First-principles data

β-Nb₂N, neutral interstitial O atom, 27-atom cell, N-rich by vdW-DF-cx (remark: doubtful: it includes the strain energy of another functional's geometry) -> defect formation enthalpy ΔHf -1.64 eV
B2 AlNi(1 1 0) (space group Pm3̄m), 8.1 Å film by MEAM (force field) -> surface formation energy 1.65 J/m²
NiCo₂Si₆(112̄0) (space group P3̄m1), 7.5 Å film by r²SCAN -> surface formation energy 1.81 J/m²
molybdenite (MoS₂) (space group P6₃/mmc), P substitutional on S, under +1% of biaxial strain in the (0001) plane, 1 in 16 by PBE+D3(BJ) -> computed largest energy gap near the Fermi level 0.353 eV, computed occupied-unoccupied gap 0.000 eV
ZnCdHg2I8 (space group I-42m) by LDA -> formation energy -0.93 eV atom⁻¹
Co₅Fe₃ (space group Amm2) by EAM (force field) -> volume per atom 11.2 A^3/atom
AlIn₃P₃As (space group Pm), neutral In monovacancy (site 1 of 3), 32-atom cell by PBE+D3(BJ) (remark: doubtful: the moment doesn't fit the electron count, so bands are partly filled on this k-mesh) -> computed largest energy gap near the Fermi level 0.735 eV, computed occupied-unoccupied gap 0.000 eV
Bi2In2As3Br3, neutral Br vacancy (site 1 of 3) in a sheet, 20-atom cell by LDA (remark: doubtful) -> WF 5.47 eV